Simulation summary

SiO2 (amorphous, 4.1 surface OH per nm²), C atom (in a molecule with no bond to the surface; bonded to H and 2 C; one of 5 alike) of intact adsorbed benzaldehyde, θ = 0.69 nm⁻² by r2SCAN ΔSCF on r2SCAN+rVV10 geometries (remark: not checked against measurements; one small patch, and a learned potential made the glass; the surface is metastable, as it has a lower form; at best metastable, as a reacted form is lower) → core-level C 1s binding-energy shift (relative to C bonded to H and 2 C in gaseous benzaldehyde, a mean over 5 such atoms) -0.50 eV, initial-state part of the C 1s shift (relative to C bonded to H and 2 C in gaseous benzaldehyde, a mean over 5 such atoms) 0.31 eV, final-state (screening) part of the C 1s shift (relative to C bonded to H and 2 C in gaseous benzaldehyde, a mean over 5 such atoms) -0.81 eV
amorphous phase of In-Ga-Zn-O with 4:2:3 cation stoichiometry, Zn atom (neighbours O at 1.89, 2.00, 2.02 and 2.03 Å; nearest metal Zn at 2.76 Å; 5.36 Å from the defect) at an O vacancy holding one H (charge 0; as H on metal; the missing O was bonded to 2 In and 2 Zn; nearest metals In at 1.9 Å, Zn at 2.2 Å, In at 2.3 Å, Zn at 2.3 Å and In at 3.3 Å) by HSE06 on r2SCAN geometries (remark: not checked against measurements; a learned potential made the glass; the isotropic part lacks core polarization; this form is never the stable one in HSE06) → ⁶⁷Zn isotropic hyperfine parameter A_iso 6.9 MHz, smallest-magnitude ⁶⁷Zn A-tensor principal component 6.4 MHz, ⁶⁷Zn hyperfine principal value (intermediate in magnitude) 6.6 MHz, ⁶⁷Zn HFC tensor principal value of greatest magnitude 7.7 MHz
abstraction reaction Zn(C2H5)2 + O → Zn(C2H4)(C2H5) + OH in the gas phase by r2SCAN-D4//ωB97X-D3(BJ) (remark: the same calculation in ωB97M-V missed its lab check on activation energies; the saddle lies below the separated products) → 298 K activation enthalpy for the triplet channel measured from the separated-reactant asymptote -157.1 kJ mol⁻¹
additional B atom in a-WN, in one cell, at the highest saddle of the easiest endless path, with nearby atoms N 1.48, N 1.50, W 2.14, W 2.31, W 2.60 Å away by r2SCAN (remark: a learned potential made the glass) → B net atomic charge (Bader partitioning) 1.43 e, est. partial vol. of B 5.9 Å^3, largest shift in a host atom's position (one nitrogen atom) 0.29 Å
reaction WOCl4(g) + 3 SiH(CH3)3(g) → W(s) + 5/2 SiCl(CH3)3(g) + 1/2 SiCl3CH3(g) + CO(g) + 3 H2(g) by ωB97M(2) with measured sublimation enthalpies (remark: the same calculation in ωB97M-V missed its lab check) → ΔHr at 298 K -0.89 eV
alpha-aluminum oxide (R-3c), pair made of Ga replacing Al and interstitial Cu, in the q = +1 charge state by r2SCAN → Bader charge of one Al atom 0.2 Å from the defect center 2.50 e, 3-atom average of the O net atomic charge (Bader) at 1.7 Å from the defect center -1.62 e, 3-atom average of the O net atomic charge (Bader) at 2.1 Å from the defect center -1.64 e, 3-atom average of the O net atomic charge (Bader) at 3.5 Å from the defect center -1.56 e, 3-atom average of the O net atomic charge (Bader) at 3.9 Å from the defect center -1.64 e, Bader charge of one Al atom 4.6 Å from the defect center 2.50 e
one S atom on free-standing monolayer h-BN with a six-atom pore (one ring) whose 6 edge atoms are each terminated by one H by RPBE-D3(0) on r2SCAN+rVV10 geometries (remark: r2SCAN+rVV10 missed the one such barrier measured; bonds of the sheet break open; partly strain, at r2SCAN+rVV10's lattice constant) → relative energy ΔE at the permeation TS (vs. free atom) 0.62 eV, transmission transition-state energy referenced to the adsorbed atom on the undefected layer 1.34 eV
amorphous In-Ga-Zn oxide (In:Ga:Zn = 1:4:1), H atom (neighbours Ga at 1.66 Å (which has 5 O), Zn at 1.86 Å (5 O); nearest O at 2.46 and 2.52 Å) at an O vacancy holding two H (charge 0; as two H on metals; the missing O was bonded to 3 Ga and 1 Zn; nearest metals Ga at 1.7 Å, Ga at 2.0 Å, Ga at 2.4 Å, Zn at 2.7 Å and Ga at 3.5 Å) by HSE06 on r2SCAN geometries (remark: such values missed their lab check, which had only other elements; a learned potential made the glass) → ²H quadrupolar coupling constant (C_Q) 0.045 MHz, electric-field-gradient (EFG) asymmetry η 0.74
initially adsorbate-free monoclinic ZrO2(001) (restructured, HBr uptake of 11.2 molecules nm⁻²), removal of one surface atom as ZrBr4(g), 1.07 nm^2 surface supercell by r2SCAN+rVV10 (remark: not checked against measurements; a rebuilt layer, which a real surface needn't reach; an upper bound) → removal energy at the easiest site found, with any ligands taken from the surface 1.60 eV
oxidation of the Si–Ge bond in the SiGe cluster model Si(GeH3)(OH)2-GeH3 by H2O2 in aqueous solution, reactants plus 4 explicit H2O, etchant conc. 1 M, multistep oxidative route by ωB97M-V/C-PCM//B3LYP-D4 (remark: this method missed its lab check; the change with temperature is unreliable; ωB97M-V's barriers for Ge and SiGe are far above those from measured etch rates) → log10 of the Eyring rate constant per bond (s⁻¹) at 80 °C and 1 M etchant -1.2
WCl6* on Si-terminated tetragonal WSi2(112) with Cl* preadsorbed at 6.4 nm⁻², cell cross-section 1.24 nm^2 by optB88-vdW//rev-vdW-DF2 (remark: the same calculation in rev-vdW-DF2 missed its lab check on clean surfaces; the surface itself rearranges; it may split as it lands; a ligand has nearly left the adsorbed molecule; an adsorbed state may be short-lived; the layer has a lower arrangement that the search missed; may include a further rebuilding of the surface) → change in adsorption energy relative to the clean surface (positive = weaker binding) 1.51 eV
hydroxylated monoclinic HfO2(-111) (2.3 terminal and 2.3 bridging OH per nm²) with OH replaced by Cl at 3.1 per nm², recoil ejection of HfCl2 from the surface, outward-normal kick to the whole HfCl2 group incl. shared ligands, 5 Hf-O and 3 Cl-Hf bonds to the surface, Hf 1.83 Å below the highest atom, 1.31 nm² cell, 0 K, one trajectory, 18.42 eV recoil, departing fragment = kicked atoms plus ligands that stayed on them, minus any that broke away by r2SCAN molecular dynamics → maximum restoring force on the departing fragment 7.24 eV/Å, height of the departing fragment above its starting position at the greatest restoring force 0.85 Å
an As dangling bond (backed by two Ga and one Al) with added F near the interface of Al2O3 on As-terminated GaAs(001), 1.0 Å into the GaAs from interface 2, the lower As-terminated (001) face of GaAs against Al2O3 by r2SCAN (remark: one site in one model; the site was built around H, so may be tight; a lower structure may be missing; the passivant doesn't stay bonded at the defect; the defect moves or rebonds away from this site; not checked against measurements) → binding energy relative to an isolated F atom with the Fermi level at the conduction band minimum of GaAs (positive = bound) 5.53 eV
InGaZnO4 (space group R3m) with 6.25% La substitution on the Zn sublattice (7.7×10²⁰ cm⁻³), non-SOC calculation, crystal with distinct Ga and Zn layers, ordered array of charge-neutral dopants, undoped lattice constants from r2SCAN by r2SCAN (remark: not checked against measurements) → εF − εc for the undoped host with a jellium background at matched electron concentration 1.003 eV
the reaction (CH3)2NNH2* → CH3N(CH2)NH2* + H* on Ni(111) by optB88-vdW//rev-vdW-DF2 (remark: not checked against measurements) → energy change of the surface reaction, each species adsorbed on its own -0.01 eV
amorphous phase of In-Ga-Zn-O with 5:1:3 cation stoichiometry, O atom (neighbours Zn at 2.00 Å (which has 4 O), In at 2.18 Å (6 O), In at 2.22 Å (6 O), In at 2.25 Å (5 O)), melt-quench model no. 5, without defects, 1 eV smearing, energy calibration from the experimental ZnO peak position by LAK with a full core hole on r2SCAN geometries (remark: such values missed their lab check; a learned potential made the glass) → E_onset (O K-edge, σ = 0.25 Mb) 531.26 eV, center of gravity of the O K-edge absorption from 528 to 548 eV 538.29 eV, O K-edge XANES peak energy (peak 1 of 2) 532.7 eV, E_peak (O K-edge XAS, 2nd of 2 peaks) 538.0 eV